First-principles data

GGA-PBEsol run on FePd7 (Fm-3m), +1.5% biaxial strain in the (110) plane finished: density ρ = 11.44 g/cm3, average nearest-neighbor distance = 2.689 angstrom, minimum first-shell distance around Fe = 2.689 angstrom, longest Fe bond length in the first coordination shell = 2.765 angstrom, strain perpendicular to the (110) plane = -1.280 %
rev-vdW-DF2 run on tetragonal WSbBi (No. 139) finished: electronic DOS in a window of about ±0.2 eV centered on the Fermi energy = 0.492 states/eV per atom
GGA-PBEsol run on CaSiF6 (R-3) finished: volume per atom = 14.0 Å³/atom
r2SCAN+D3(BJ) run on trigonal Ti4ZrSe10 (No. 164) finished: density ρ = 5.268 g/cm3, average nearest-neighbor distance = 2.578 angstrom, cell parameter a = 3.593 angstrom, c = 30.23 angstrom, average Zr-site bond length (6 nearest neighbors) = 2.653 angstrom